{"formula": "hydroxylated monoclinic ZrO2(-111), with 4.5 bridging OH per nm²", "case": "reaction O-H* + O-Zr(NMe2)3* → (O)2Zr(NMe2)2* + HNMe2 (later ligand exchange; following O-H* + Zr(NMe2)4 → O-Zr(NMe2)3* + HNMe2; the grafted Zr is bonded to two O of the surface), 1.33 nm² cell", "xc": "ωB97M-V//r2SCAN+rVV10", "remark": "not checked against measurements; other bonds change too", "E_rxn to fully separated products [eV]": 1.71, "product desorption energy [eV]": 0.98}
{"formula": "the reaction H2O* + I* → HI* + OH* on Al/Rh-terminated RhAl(110)", "xc": "r2SCAN+rVV10//rev-vdW-DF2", "remark": "not checked against measurements", "reaction energy at infinite separation of the adsorbed species [eV]": 1.26}
{"formula": "reaction CCHCHCHO* + O* → CCHCCHO* + OH* on the Mo(321) surface", "xc": "rev-vdW-DF2", "remark": "not checked against measurements", "reaction energy at infinite separation of the adsorbed species [eV]": 0.33}
{"formula": "reaction C2H2* + O* → CHC* + OH* on the Co(0001) surface", "xc": "r2SCAN+rVV10//rev-vdW-DF2", "remark": "not checked against measurements", "reaction energy at infinite separation of the adsorbed species [eV]": 0.44}
{"formula": "CH3NCNCH2(a) → CH3NCN(a) + CH2(a) at the Si-terminated CoSi2(111) surface", "xc": "RPBE//rev-vdW-DF2", "remark": "not checked against measurements", "reaction energy at infinite separation of the adsorbed species [eV]": -0.14}
{"formula": "CH2C(C)O(a) → CH2CO(a) + C(a) on the rhodium (111) surface", "xc": "optB88-vdW//rev-vdW-DF2", "remark": "not checked against measurements", "reaction energy at infinite separation of the adsorbed species [eV]": -0.27}
{"formula": "reaction Al(C2H5)(acac)* → Al(acac)* + C2H5* on Al/Co-terminated CoAl(110)", "case": "acac: acetylacetonate", "xc": "rev-vdW-DF2", "remark": "this method puts whole depositions too far uphill; the program warned about an electronic state", "reaction energy at infinite separation of the adsorbed species [eV]": 0.24}
{"formula": "the reaction CH3CHCHC* → CH2CHCHC* + H* on Si-terminated Mo3Si(110)", "xc": "rev-vdW-DF2", "remark": "not checked against measurements", "reaction energy at infinite separation of the adsorbed species [eV]": 0.50}
{"formula": "fluorinated α-Al2O3 (0001) surface with an F coverage of 15.3 nm⁻²", "case": "ligand transfer F* + Si(CH3)4 → CH3* + SiF(CH3)3, which hands CH3 to a top Al atom (originally bonded to 3 O and 3 F), A = 1.37 nm² per surface cell", "xc": "rev-vdW-DF2//r2SCAN+rVV10", "remark": "not checked against measurements; a surface atom is also pulled from its site", "E(adsorbed products) − E(separated reactants) [eV]": 1.55}
{"formula": "reaction of adsorbed cyclo[C(CHCH2)CHCHCHCH] with adsorbed O to adsorbed cyclo[C(CHCH)CHCHCHCH] and OH on Ir(111)", "xc": "r2SCAN+rVV10//rev-vdW-DF2", "remark": "not checked against measurements", "reaction energy at infinite separation of the adsorbed species [eV]": 0.24}
{"formula": "reaction WO2Cl2* + H* → WO2Cl* + HCl* on the W(110) surface", "xc": "optB88-vdW//rev-vdW-DF2", "remark": "this method puts whole depositions too far uphill; a pose with a barely broken bond is lower", "reaction energy at infinite separation of the adsorbed species [eV]": 1.71}
{"formula": "surface reaction Al(CH3)2* + RuCl2(CO)3* ⟶ Al(CH3)2Cl* + RuCl(CO)3* on the Al-terminated RuAl(100) slab", "xc": "RPBE//rev-vdW-DF2", "remark": "this method puts whole depositions too far uphill", "reaction energy at infinite separation of the adsorbed species [eV]": -0.91}